Within r2SCAN, kesterite-type copper zinc tin sulfide (uniaxially strained by +3% along [001], zero transverse strain) is found to have a theoretical minimum direct band gap of 0.420 eV. ordered In$_{0.5}$Al$_{1.5}$NAs (space group P3m1) (-1% isotropic strain within the (11$\bar{2}$0) plane) was studied in HSE06, where its theoretical energy gap equals 0.00 eV. Within SOGGA, Y$_3$Ag$_2$AuCu$_3$In$_3$ (space group Imm2) is found to have a volume per atom of 18.8 Å^3/atom. Sr$_3$Al$_2$SnGe (space group Imm2) was studied in PBEsol, where its enthalpy of formation equals -0.52 eV per atom. MgBeZn4Se2Te4 (space group Cm) was studied in r2SCAN-L, where its volume per atom equals 26.1 Å^3/atom. Within MACE-MPA-0 (machine-learned potential), BaCdS$_2$O$_8$ (space group R$\bar{3}$) is found to have a bulk elastic modulus of 45 GPa. Within r2SCAN, Ca$_2$GeP$_2$ (space group Cmc2$_1$) is found to have a volume per atom of 22.5 Å^3/atom. Nb$_3$MoRu$_2$ (space group P4/mmm) was studied in r2SCAN, where its lattice parameter along the a axis equals 3.187 angstrom, its lattice constant c equals 9.504 angstrom, its mass density equals 9.920 g/cm^3 and its mean distance to the closest neighbouring atom equals 2.730 angstrom. Within PBEsol, Ga3B2P5 (space group Imm2) (remark: doubtful: the gap is so narrow that the bands may be inverted) is found to have a directional harmonic mean hole mass ⟨1/m$_h$*⟩⁻¹ of 0.360 m₀. CsRb$_2$NbSe$_3$Te (space group Cm) (uniaxially strained by +3% along [010], zero transverse strain) was studied in HSE06, where its mean distance to the closest neighbouring atom equals 2.840 angstrom, its minimum distance from Rb to its nearest neighbors equals 3.425 angstrom and its largest Rb–ligand distance in the first coordination shell equals 3.850 angstrom. tricalcium dinitride (space group P$\bar{3}$m1) (-2.4% isotropic strain within the (10$\bar{1}$0) plane) was studied in SOGGA, where its volume per atom equals 16.6 Å^3/atom. Mo$_3$Rh$_2$Co (space group P$\bar{6}$m2) was studied in LDA, where its magnetization M equals 0.06 μB/atom.